First-principles data

When tetragonal AgAl<sub>3</sub>In<sub>2</sub>Se<sub>8</sub> (space group P-4) is calculated with AK13, the CBM effective mass is 0.39 m0.
We ran DFT (r2SCAN) on rhombohedral Ca<sub>2</sub>ZrPbO<sub>6</sub> (space group R3) and found that its CBM effective mass is 0.71 m0.